Calculated properties

diamond cubic Si, nickel–sulfur complex (Niᵢ–S_{Si}), charge +1, spin 1/2, about C1 symmetry, nucleus: Si with 1 S at 2.32 Å and 3 Si at 2.34 to 2.37 Å, 4.21 Å from the atom with the most spin / PBEsol on HSE06 geometries / site spin magnetisation (Voronoi-cell integration) 0.053 electrons
monoclinic HfO₂ (space group P2₁/c, monoclinic), titanium–sulfur complex (Ti_{Hf}–S_{O}), charge -1, spin 1/2, on the O site with 3 Hf at a mean 2.08 Å, about C1 symmetry, nucleus: Ti with 5 O at 1.91 to 2.20 Å and 1 S at 2.31 Å, part of the defect and with the most spin / hybrid DFT (HSE06) / site spin magnetisation (Voronoi-cell integration) 0.891 electrons / PAW-sphere s spin population of the atom 0.007 electrons / p-orbital spin population in the atom's PAW sphere 0.007 electrons / Nd↑ − Nd↓ in the atom's PAW sphere 0.849 electrons
HfZrO₄ (space group Pc, monoclinic), yttrium–scandium complex (Y_{Zr}–Sc_{Hf}), polar orthorhombic phase, Hf and Zr in alternate (001) planes, charge -1, spin 1/2, about C1 symmetry, nucleus: Y with 8 O at 2.15 to 3.07 Å, part of the defect, 2.37 Å from the atom with the most spin / DD-PBE0 on HSE06 geometries (remark: this charge is never the stable one) / site spin magnetisation (Voronoi-cell integration) -0.003 electrons
4H-SiC (space group P6₃mc, hexagonal), vacancy–sulfur complex (Va_{Si}–S_{C}), 4H polytype, charge -1, spin 1/2, on the hexagonal site of C and the quasi-cubic site of Si, about C1 symmetry, nucleus: Si with 4 C at 1.85 to 1.89 Å, 1.85 Å from the atom with the most spin / hybrid DFT (HSE06) / site spin magnetisation (Voronoi-cell integration) 0.016 electrons / PAW-sphere s spin population of the atom -0.004 electrons / p-orbital spin population in the atom's PAW sphere -0.007 electrons / Nd↑ − Nd↓ in the atom's PAW sphere 0.013 electrons
cubic Y₂O₃ (space group Ia3̄, cubic), vacancy–silicon complex (Va_{O}–Si_{Y}), charge 0, spin 1/2, on the Y site with 6 O at a mean 2.28 Å, about C1 symmetry, nucleus: Y with 5 O at 2.17 to 2.33 Å, 3.95 Å from the atom with the most spin / r2SCAN on HSE06 geometries (remark: this charge is never the stable one) / site spin magnetisation (Voronoi-cell integration) 0.077 electrons
β-Ga2O3 (space group C2/m), Hf on Ga's site next to Zn on Ga's site, charge +1, spin 1/2, on the Ga site with 4 O at a mean 1.84 Å and the Ga site with 6 O at a mean 2.00 Å, about C1 symmetry, nucleus: Ga with 6 O at 1.92 to 2.06 Å, 2.02 Å from the atom with the most spin / DD-PBE0 on HSE06 geometries / site spin magnetisation (Voronoi-cell integration) -0.005 electrons
hexagonal La₂O₃, strontium–silicon complex (Sr_{La}–Si_{La}), charge +1, spin 1/2, about C1 symmetry, nucleus: La with 7 O at 2.34 to 2.77 Å, 2.77 Å from the atom with the most spin / DD-PBE0 on HSE06 geometries (remark: a lower, rearranged state exists) / site spin magnetisation (Voronoi-cell integration) -0.005 electrons
HfSiO4 (space group I41/amd), Si on Hf's site next to Y on Hf's site, charge 0, spin 1/2, about Cs symmetry, nucleus: Si with 5 O at 1.72 to 1.83 Å and 1 Si at 2.51 Å, part of the defect, 2.72 Å from the atom with the most spin / DD-PBE0 on HSE06 geometries (remark: a lower, rearranged state exists) / site spin magnetisation (Voronoi-cell integration) -0.002 electrons
alpha-quartz SiO₂ (space group P3₂21, trigonal), tin–aluminum complex (Sn_{Si}–Al_{Si}), charge 0, spin 1/2, about C1 symmetry, nucleus: Si with 4 O at 1.60 to 1.62 Å, 4.62 Å from the atom with the most spin / DD-PBE0 on HSE06 geometries (remark: HSE06, which gave the structure, may spread the hole too far) / site spin magnetisation (Voronoi-cell integration) 0.000 electrons
rutile SnO₂ (space group P4₂/mnm, tetragonal), zinc–nitrogen complex (Zn_{Sn}–N_{O}), charge 0, spin 1/2, about C1 symmetry, nucleus: O with 1 N at 1.34 Å, 1 Zn at 2.15 Å and 1 Sn at 2.27 Å, part of the defect, 1.34 Å from the atom with the most spin / r2SCAN on HSE06 geometries / site spin magnetisation (Voronoi-cell integration) 0.240 electrons
zinc-blende InP (space group F-43m), As on In's site, charge +1, spin 1/2, about Td symmetry, nucleus: P with 4 In at 2.56 to 2.57 Å, 4.23 Å from the atom with the most spin, mean of 12 alike / hybrid DFT (HSE06) / site spin magnetisation (Voronoi-cell integration) 0.011 electrons / PAW-sphere s spin population of the atom 0.001 electrons / p-orbital spin population in the atom's PAW sphere 0.005 electrons
wurtzite AlN (space group P6₃mc, hexagonal), hafnium–calcium complex (Hf_{Al}–Ca_{Al}), charge +1, spin 1/2, about C1 symmetry, nucleus: Ca with 5 N at 2.16 to 2.76 Å, part of the defect, 2.19 Å from the atom with the most spin / r2SCAN on HSE06 geometries / site spin magnetisation (Voronoi-cell integration) 0.047 electrons